DFT results

Task: estimate the LC-ωPBE-D3(BJ)/SMD//B3LYP-D4 with no outer waters result for the anation of aqueous [WF5(H2O)] by F⁻ to give [WF6]⁻ and H2O (remark: the same calculation in ωB97M-V/SMD missed its lab check; the method's mean absolute error on like measurements is 8.8 log units).
Answer: log10 of the binding constant at 25 °C 23.3

Q: What does ωB97M-V/SMD//B3LYP-D4 with no outer waters give for aqueous complex formation ([Zn(NH3)5]^2+ + NH3 = [Zn(NH3)6]^2+) (remark: this method missed its lab check; the method's mean absolute error on like measurements is 8.1 log units)?
A: The log10 of the binding constant at 25 °C is -1.2 and the standard Gibbs energy of reaction at 25 °C is 6.9 kJ/mol.

Task: estimate the LC-ωPBE-D3(BJ)/SMD//B3LYP-D4 with no outer waters result for the aqueous equilibrium [Bi(H2O)8]³⁺ + Cl⁻ ⇌ [BiCl(H2O)7]²⁺ + H2O (remark: the same calculation in ωB97M-V/SMD missed its lab check; the method's mean absolute error on like measurements is 8.8 log units).
Answer: log10 of the binding constant at 25 °C 12.3

Task: estimate the ωB97M-V/SMD//B3LYP-D4 with 12 explicit outer waters result for the aqueous equilibrium [Ru(NH3)5(H2O)]³⁺ + NH3 ⇌ [Ru(NH3)6]³⁺ + H2O (remark: this method missed its lab check; the method's mean absolute error on like measurements is 1.8 log units).
Answer: log10 of the binding constant at 25 °C 6.1 and standard Gibbs energy of reaction at 25 °C -35.1 kJ/mol

Q: What does ωB97M-V/SMD//B3LYP-D4 with 12 explicit outer waters give for ligand substitution in aqueous medium according to [Pb(NO3)(H2O)4]⁺ + NO3⁻ → [Pb(NO3)2(H2O)2] + 2 H2O (ligand, in any protonation state: nitrate) (remark: this method missed its lab check; the method's mean absolute error on like measurements is 1.8 log units)?
A: The log10 of the binding constant at 25 °C is 1.5 and the standard Gibbs energy of reaction at 25 °C is -8.7 kJ/mol.

Q: What does ωB97M-V/SMD//B3LYP-D4 with no outer waters give for NH3 binding to [Au(H2O)4]³⁺ in water (giving [Au(NH3)(H2O)3]³⁺ + H2O) (remark: this method missed its lab check; the method's mean absolute error on like measurements is 8.1 log units)?
A: The log10 of the binding constant at 25 °C is 22.5 and the standard Gibbs energy of reaction at 25 °C is -128.7 kJ/mol.

Q: What does LC-ωPBE-D3(BJ)/SMD//B3LYP-D4 with no outer waters give for the anation of aqueous [NbCl5(H2O)] by Cl⁻ to give [NbCl6]⁻ and H2O (remark: the same calculation in ωB97M-V/SMD missed its lab check; the method's mean absolute error on like measurements is 8.8 log units)?
A: The log10 of the binding constant at 25 °C is 10.9.

Task: estimate the ωB97M-V/SMD//B3LYP-D4 with no outer waters result for CH4N2S binding to [Fe(H2O)6]³⁺ in water (giving [Fe(CH4N2S)(H2O)5]³⁺ + H2O) (ligand, in any protonation state: thiourea) (remark: this method missed its lab check; the method's mean absolute error on like measurements is 8.1 log units).
Answer: log10 of the binding constant at 25 °C 2.6 and standard Gibbs energy of reaction at 25 °C -14.6 kJ/mol

Q: What does ωB97M-V/C-PCM//B3LYP-D4 with no outer waters give for inner-sphere complex formation in water ([TiF(H2O)5]³⁺ + F⁻ ⇌ [TiF2(H2O)4]²⁺ + H2O) (remark: the same calculation in ωB97M-V/SMD missed its lab check)?
A: The log10 of the binding constant at 25 °C is 43.0.

Task: estimate the ωB97M-V/SMD//B3LYP-D4 with 12 explicit outer waters result for the aqueous equilibrium [Ga(H2O)6]³⁺ + C4H4O6²⁻ ⇌ [Ga(C4H4O6)(H2O)4]⁺ + 2 H2O (ligand, in any protonation state: L-tartrate) (remark: this method missed its lab check; the method's mean absolute error on like measurements is 1.8 log units).
Answer: log10 of the binding constant at 25 °C 5.8 and standard Gibbs energy of reaction at 25 °C -33.4 kJ/mol

Task: estimate the r2SCAN-D4/SMD//B3LYP-D4 with no outer waters result for the aqueous equilibrium [Co(H2O)6]²⁺ + C2H4O7P2⁴⁻ ⇌ [Co(C2H4O7P2)(H2O)4]²⁻ + 2 H2O (ligand, in any protonation state: 1-hydroxyethane-1,1-diphosphonate) (remark: the same calculation in ωB97M-V/SMD missed its lab check; the method's mean absolute error on like measurements is 8.8 log units).
Answer: log10 of the binding constant at 25 °C 30.4

Q: What does DLPNO-CCSD(T)/CBS//B3LYP-D4 plus ωB97M-V/SMD solvation with no outer waters give for F⁻ binding to [ZnF(H2O)5]⁺ in water (giving [ZnF2(H2O)4] + H2O) (remark: the same calculation in ωB97M-V/SMD missed its lab check; the method's mean absolute error on like measurements is 9.5 log units)?
A: The log10 of the binding constant at 25 °C is 12.7.

Q: What does LC-ωPBE-D3(BJ)/SMD//B3LYP-D4 with no outer waters give for the aqueous equilibrium [Al(H2O)6]³⁺ + C10H12N2O8⁴⁻ ⇌ [Al(C10H12N2O8)]⁻ + 6 H2O (ligand, in any protonation state: ethylenediaminetetraacetate) (remark: the same calculation in ωB97M-V/SMD missed its lab check; the method's mean absolute error on like measurements is 8.8 log units)?
A: The log10 of the binding constant at 25 °C is 71.0.

Task: estimate the r2SCAN-D4/SMD//B3LYP-D4 with no outer waters result for the aqueous-phase ligand exchange [Al(C2H3O2)(H2O)5]²⁺ + C2H3O2⁻ → [Al(C2H3O2)2(H2O)4]⁺ + H2O (ligand, in any protonation state: acetate) (remark: the same calculation in ωB97M-V/SMD missed its lab check; the method's mean absolute error on like measurements is 8.8 log units).
Answer: log10 of the binding constant at 25 °C 11.1

Task: estimate the ωB97M-V/SMD//B3LYP-D4 with 12 explicit outer waters plus a DLPNO-CCSD(T) correction found without them result for inner-sphere complex formation in water ([SnCl(H2O)5]³⁺ + Cl⁻ ⇌ [SnCl2(H2O)4]²⁺ + H2O) (remark: the same calculation in ωB97M-V/SMD missed its lab check; the method's mean absolute error on like measurements is 2.3 log units).
Answer: log10 of the binding constant at 25 °C 6.2

Task: estimate the r2SCAN-D4/SMD//B3LYP-D4 with 12 explicit outer waters result for the ligand exchange [Cd(H2O)7]²⁺ + HPO4²⁻ ⇄ [Cd(HPO4)(H2O)5]⁰ + 2 H2O in aqueous medium (ligand, in any protonation state: phosphate) (remark: the same calculation in ωB97M-V/SMD missed its lab check; the method's mean absolute error on like measurements is 1.9 log units).
Answer: log10 of the binding constant at 25 °C 4.6

Task: estimate the PBE0-D3(BJ)/SMD//B3LYP-D4 with 12 explicit outer waters result for inner-sphere complex formation in water ([Mo(H2O)6]³⁺ + F⁻ ⇌ [MoF(H2O)5]²⁺ + H2O) (remark: the same calculation in ωB97M-V/SMD missed its lab check; the method's mean absolute error on like measurements is 2.2 log units).
Answer: log10 of the binding constant at 25 °C 4.4

Task: estimate the r2SCAN-D4/SMD//B3LYP-D4 with 12 explicit outer waters result for the aqueous equilibrium [Cd(H2O)7]²⁺ + C3H4N2 ⇌ [Cd(C3H4N2)(H2O)5]²⁺ + 2 H2O (ligand, in any protonation state: pyrazole) (remark: the same calculation in ωB97M-V/SMD missed its lab check; the method's mean absolute error on like measurements is 1.9 log units).
Answer: log10 of the binding constant at 25 °C 3.4

Q: What does ωB97M-V/SMD//B3LYP-D4 with 12 explicit outer waters give for the aqueous equilibrium [Hf(H2O)8]⁴⁺ + F⁻ ⇌ [HfF(H2O)7]³⁺ + H2O (remark: this method missed its lab check; the method's mean absolute error on like measurements is 1.8 log units)?
A: The log10 of the binding constant at 25 °C is 9.1 and the standard Gibbs energy of reaction at 25 °C is -51.8 kJ/mol.

Task: estimate the ωB97M-V/C-PCM//B3LYP-D4 with no outer waters result for the aqueous equilibrium [Cr(H2O)6]³⁺ + Cl⁻ ⇌ [CrCl(H2O)5]²⁺ + H2O (remark: the same calculation in ωB97M-V/SMD missed its lab check).
Answer: log10 of the binding constant at 25 °C 14.0

Task: estimate the PBE0-D3(BJ)/SMD//B3LYP-D4 with no outer waters result for the aqueous equilibrium [HfF6]²⁻ + F⁻ ⇌ [HfF7]³⁻ (remark: the same calculation in ωB97M-V/SMD missed its lab check; the method's mean absolute error on like measurements is 8.8 log units).
Answer: log10 of the binding constant at 25 °C -4.2

Q: What does PBE0-D3(BJ)/SMD//B3LYP-D4 with 12 explicit outer waters give for the aqueous equilibrium [Co(NH3)2(H2O)4]³⁺ + NH3 ⇌ [Co(NH3)3(H2O)3]³⁺ + H2O (remark: the same calculation in ωB97M-V/SMD missed its lab check; the method's mean absolute error on like measurements is 2.2 log units; a species may have a lower form)?
A: The log10 of the binding constant at 25 °C is 7.5.

Task: estimate the PBE0-D3(BJ)/SMD//B3LYP-D4 with 12 explicit outer waters result for the substitution of C2F3O2⁻ for H2O in aqueous [Al(H2O)6]³⁺ to form [Al(C2F3O2)(H2O)5]²⁺ (ligand, in any protonation state: trifluoroacetate) (remark: the same calculation in ωB97M-V/SMD missed its lab check; the method's mean absolute error on like measurements is 2.2 log units).
Answer: log10 of the binding constant at 25 °C 3.4

Task: estimate the r2SCAN-D4/SMD//B3LYP-D4 with 12 explicit outer waters result for the ligand exchange [Sr(H2O)9]²⁺ + C4H4O6²⁻ ⇄ [Sr(C4H4O6)(H2O)6]⁰ + 3 H2O in aqueous medium (ligand, in any protonation state: L-tartrate) (remark: the same calculation in ωB97M-V/SMD missed its lab check; the method's mean absolute error on like measurements is 1.9 log units).
Answer: log10 of the binding constant at 25 °C 0.5